Q: What does HSE06 give for migration of the Ga interstitial in C (space group Fd-3m, cubic) (path: the lowest for long-range travel along one line, charge +1)?
A: The migration energy is 3.37 eV.

Q: What does RPBE on r2SCAN geometries give for vacancy-mediated Si diffusion in Mo (space group Im-3m, cubic) (replacing molybdenum, with a molybdenum-site vacancy as its partner) (remark: not checked against measurements)?
A: The migration energy for three-dimensional diffusion is 1.19 eV, the E_saddle,max (solute hops) − E_min (solute–vacancy pair) is 0.44 eV and the solute–vacancy binding enthalpy at 0 K (positive when the pair is bound) is 0.12 eV.

Task: estimate the PBEsol result for migration of the Zn interstitial in rock-salt MgO (path: the lowest for long-range travel, charge +2) (remark: not checked against measurements).
Answer: migration energy 0.79 eV, migration volume (positive if pressure raises the barrier) 0.6 Å3, lowest slope of migration energy vs. tensile biaxial strain in the (001) plane among hop orientations -255 meV/%, biaxial strain sensitivity of the activation energy for migration, (001) plane, tension positive, signed maximum over orientations 116 meV/%, (∂Em/∂ε)_min over orientations, uniaxial stress along [110], tension positive -150 meV/% and max. dE_m/dε over orientations (uniaxial stress ∥ [110], tensile ε > 0) 55 meV/%

Task: estimate the optB86b-vdW on r2SCAN geometries result for vacancy-mediated Si diffusion in Al2Cu (space group I4/mcm, tetragonal) (replacing aluminum, with an aluminum-site vacancy as its partner) (remark: not checked against measurements; an upper bound; activation energies built on it missed their lab check).
Answer: migration energy for three-dimensional diffusion 0.74 eV and E_saddle,max (solute hops) − E_min (solute–vacancy pair) 0.72 eV